r2SCAN+rVV10 predicts that the (012) surface of Y4BiS2 (space group Cmcm) has a surface energy of 1.08 J/m^2. r²SCAN gives the (10-14) facet of AlW3Hf2 (space group #166) a surface energy of 2.64 J/m^2. r²SCAN predicts that the (110) surface of LiCa7Mg16F48 (space group P1) (remark: may be polar) has a surface energy of 0.57 J/m^2. r²SCAN predicts that the (001) facet of Sc2Ba3Te2O12 (space group #132) (remark: may be polar) has a surface energy of 1.25 J/m^2. r²SCAN predicts that the (130) surface of Ti4O5 (space group I4/m) has a surface energy of 1.11 J/m^2. r²SCAN predicts that the (112) surface of Cs2Ni(CN)4 (space group I4/mcm) (no spin) has a surface energy of 0.13 J/m^2. r²SCAN predicts that the (201) facet of CuKGe (space group #198) has a surface energy of 0.56 J/m^2. r²SCAN gives the (10-11) facet of RhNaS2 (space group #164) a surface energy of 0.81 J/m^2. r²SCAN gives the (10-14) facet of Pd2TbCaP2 (space group #194) a surface energy of 1.07 J/m^2. r²SCAN predicts that the (021) surface of beta-Zn2V2O7 (space group C2/m) has a surface energy of 0.55 J/m^2. r²SCAN gives the (100) surface of Mo2Ni21B6 (space group Fm-3m) a surface energy of 2.71 J/m^2. r²SCAN gives the (11-20) facet of Mn4Sr3NaO12 (space group #164) a surface energy of 0.91 J/m^2. r²SCAN gives the (113) facet of Ti2GeSi3 (space group #38) a surface energy of 1.44 J/m^2. r²SCAN predicts that the (101) facet of Pd6LaLiB (space group #129) has a surface energy of 1.30 J/m^2. r2SCAN+rVV10 gives the (001) facet of Ta3TiS6 (space group #51) a surface energy of 1.40 J/m^2. r²SCAN gives the (010) facet of Ta5B6 (space group #65) a surface energy of 3.94 J/m^2. LDA gives the (100) surface of Zr4MoGe3 (space group I4/mcm) a surface energy of 2.25 J/m^2. r²SCAN gives the (110) facet of Ag3Ge2Si3P6 (space group #217) (remark: perhaps lowered by a distortion) a surface energy of 1.08 J/m^2. r2SCAN+rVV10 predicts that the (101) facet of Nb6I13F (space group #36) (remark: may be polar) has a surface energy of 0.24 J/m^2. r2SCAN+rVV10 predicts that the (111) facet of HgGeSe (space group #11) (remark: perhaps lowered by a distortion) has a surface energy of 0.38 J/m^2. r2SCAN+rVV10 predicts that the (10-10) facet of SnRh3Li2 (space group #164) has a surface energy of 1.77 J/m^2. GGA-PBEsol gives the (10-11) facet of Hf2N2Te (space group #164) a surface energy of 0.91 J/m^2. r²SCAN predicts that the (001) facet of Ti3Zn4Ge3O16 (space group #2) has a surface energy of 1.78 J/m^2. r2SCAN+rVV10 gives the (001) facet of Sn4Ag3Li5O12 (space group #12) a surface energy of 0.86 J/m^2. GGA-PBEsol gives the (211) surface of Pd2IrO6 (space group P42/mnm) a surface energy of 1.19 J/m^2. r²SCAN predicts that the (0001) facet of CdBiSbO6 (space group #149) (another cut) (remark: may be polar) has a surface energy of 1.27 J/m^2. r²SCAN gives the (010) surface of Li8Ca5MgSi4N12 (space group C2/m) a surface energy of 1.12 J/m^2. r2SCAN+rVV10 gives the (22-3) facet of SnMgAg2O4 (space group #15) a surface energy of 1.26 J/m^2. r2SCAN+rVV10 predicts that the (101) facet of Mg3Y2ONSe3Br (space group #11) has a surface energy of 0.80 J/m^2. r²SCAN gives the (0001) facet of Hf2LiN3 (space group #164) (remark: may be polar) a surface energy of 2.08 J/m^2. r²SCAN predicts that the (331) facet of AlWCo2 (space group #225) has a surface energy of 2.70 J/m^2. r²SCAN gives the (231) facet of Ni4Si (space group #87) (no spin) a surface energy of 2.23 J/m^2.